Computed values

Compound & Symmetry & Theory & Formation energy [eV per atom] \\
\hline
AlInGa2O6 & R3 & MACE-MPA-0 (machine-learned potential) & -2.19 \\
KRbSn2O3 & R-3m & DFT-r2SCAN & -1.62 \\